alpha-quartz SiO2, point defect S_O, charge +1, spin 1/2, about C1 symmetry, nucleus: O with 2 Si at 1.58 to 1.63 Å, 3.01 Å from the atom with the most spin by DD-PBE0 on HSE06 geometries → isotropic ¹⁷O hyperfine constant A_iso -3.30 MHz, anisotropic ¹⁷O hyperfine coupling constant b (A∥ = a + 2b) -4.45 MHz, quadrupolar coupling constant χ of oxygen-17 -5.52 MHz, integrated spin magnetization in the atom's Voronoi volume 0.024 electrons
monoclinic ZrO2, point defect Zr_i, charge +1, spin 1/2, about C1 symmetry, nucleus: O with 5 Zr at 2.16 to 2.44 Å and 1 O at 2.45 Å, 2.44 Å from the atom with the most spin by HSE06 → isotropic ¹⁷O hyperfine constant A_iso -9.87 MHz, anisotropic ¹⁷O hyperfine coupling constant b (A∥ = a + 2b) -0.84 MHz, quadrupolar coupling constant χ of oxygen-17 -2.26 MHz, EFG asymmetry parameter η 0.40, integrated spin magnetization in the atom's Voronoi volume 0.009 electrons, integrated s spin density inside the atomic PAW sphere 0.001 electrons
monoclinic HfO2, point defect Fe_Hf, charge +1, spin 5/2, about C1 symmetry, nucleus: O with 1 Fe at 1.87 Å and 2 Hf at 2.09 to 2.10 Å, 1.87 Å from the atom with the most spin by HSE06 → isotropic ¹⁷O hyperfine constant A_iso -3.05 MHz, anisotropic ¹⁷O hyperfine coupling constant b (A∥ = a + 2b) 4.02 MHz, quadrupolar coupling constant χ of oxygen-17 -5.86 MHz, EFG asymmetry parameter η 0.16, integrated spin magnetization in the atom's Voronoi volume -0.024 electrons, integrated s spin density inside the atomic PAW sphere 0.001 electrons
InGaZnO4 [#10], point defect Co_Ga, Ga and Zn ordered in rows, charge 0, spin 2, about Cs symmetry, nucleus: O with 1 Co at 1.91 Å, 2 Zn at 1.98 Å and 1 Ga at 2.10 Å, 1.91 Å from the atom with the most spin by DD-PBE0 on HSE06 geometries → isotropic ¹⁷O hyperfine constant A_iso -15.4 MHz, anisotropic ¹⁷O hyperfine coupling constant b (A∥ = a + 2b) -4.13 MHz, quadrupolar coupling constant χ of oxygen-17 2.46 MHz, integrated spin magnetization in the atom's Voronoi volume 0.160 electrons
ordered Hf0.5Zr0.5O2 [#7], point defect Ti_Hf, polar orthorhombic phase, Hf and Zr in alternate (001) planes, charge +1, spin 1/2, about C1 symmetry, nucleus: O with 1 Hf at 2.13 Å, 1 Ti at 2.14 Å, 1 O at 2.29 Å and 1 Zr at 2.29 Å, with the most spin by HSE06 (remark: a lower, rearranged state exists) → isotropic ¹⁷O hyperfine constant A_iso -59.1 MHz, anisotropic ¹⁷O hyperfine coupling constant b (A∥ = a + 2b) -94.6 MHz, quadrupolar coupling constant χ of oxygen-17 -9.41 MHz, EFG asymmetry parameter η 0.07, integrated spin magnetization in the atom's Voronoi volume 0.607 electrons, integrated s spin density inside the atomic PAW sphere 0.012 electrons
β-Ga2O3 [C2/m], Fe on Ga's site, charge +1, spin 2, on the Ga site with 6 O at a mean 2.00 Å, about C1 symmetry, nucleus: O with 3 Ga at 1.90 to 2.18 Å and 1 Fe at 1.91 Å, 1.91 Å from the atom with the most spin by r²SCAN on HSE06 geometries (remark: the ground state is unsure; in a test radical the isotropic part was over 25% off the all-electron value) → isotropic ¹⁷O hyperfine constant A_iso -5.32 MHz, anisotropic ¹⁷O hyperfine coupling constant b (A∥ = a + 2b) 1.88 MHz
α-Al2O3 [#167], point defect C_i, charge +1, spin 1/2, about C1 symmetry, nucleus: O with 1 C at 1.37 Å and 3 Al at 1.85 to 2.02 Å, 1.37 Å from the atom with the most spin by HSE06 (remark: this charge is never the stable one) → isotropic ¹⁷O hyperfine constant A_iso -6.07 MHz, anisotropic ¹⁷O hyperfine coupling constant b (A∥ = a + 2b) -13.8 MHz, quadrupolar coupling constant χ of oxygen-17 -5.78 MHz, EFG asymmetry parameter η 0.71, integrated spin magnetization in the atom's Voronoi volume 0.071 electrons, integrated s spin density inside the atomic PAW sphere 0.001 electrons
bixbyite In2O3 [Ia-3], Mg on In's site, charge 0, spin 1/2, on the In site with 6 O at a mean 2.19 Å, about C2 symmetry, nucleus: O with 1 Mg at 2.09 Å and 3 In at 2.22 to 2.49 Å, with the most spin, mean of 2 alike by HSE06 (remark: a lower, rearranged state exists) → isotropic ¹⁷O hyperfine constant A_iso -56.0 MHz, anisotropic ¹⁷O hyperfine coupling constant b (A∥ = a + 2b) -73.2 MHz, quadrupolar coupling constant χ of oxygen-17 -7.44 MHz, EFG asymmetry parameter η 0.27, integrated spin magnetization in the atom's Voronoi volume 0.468 electrons, integrated s spin density inside the atomic PAW sphere 0.011 electrons
anatase (TiO2), H_i–N_O center, charge +1, spin 1/2, about Cs symmetry, nucleus: O with 3 Ti at 1.92 to 2.05 Å, 2.55 Å from the atom with the most spin, mean of 2 alike by HSE06 (remark: this charge is never the stable one) → isotropic ¹⁷O hyperfine constant A_iso -14.6 MHz, anisotropic ¹⁷O hyperfine coupling constant b (A∥ = a + 2b) -8.91 MHz, quadrupolar coupling constant χ of oxygen-17 2.05 MHz, EFG asymmetry parameter η 0.74, integrated spin magnetization in the atom's Voronoi volume 0.052 electrons, integrated s spin density inside the atomic PAW sphere 0.002 electrons
tetragonal SrTiO3 [I4/mcm], vacancy of Ti, charge -1, spin 1/2, about C1 symmetry, nucleus: O with 2 Ti at 1.86 to 2.06 Å and 3 Sr at 2.70 to 2.84 Å, 2.9 Å from the atom with the most spin by r²SCAN on HSE06 geometries (remark: this charge is never the stable one; the state is in doubt; some of the distortion may be the host's own; in a test radical the isotropic part was over 25% off the all-electron value) → isotropic ¹⁷O hyperfine constant A_iso -6.48 MHz, anisotropic ¹⁷O hyperfine coupling constant b (A∥ = a + 2b) -3.88 MHz